DFT results

Crystal  System  Theory  Remark  Bader charge of the reacting Ta atom at the transition state [e]  Bader charge of the reacting H atom at the transition state [e]
amorphous Ta2O5 surface bearing 4.7 OH groups per nm²  reaction EtOH → OEt* + H* (by O-H scission; EtOH = ethanol), 1.27 nm² cell  r²SCAN+rVV10  one patch of a glass that a learned potential made; the slab has a lower form  3.03  0.64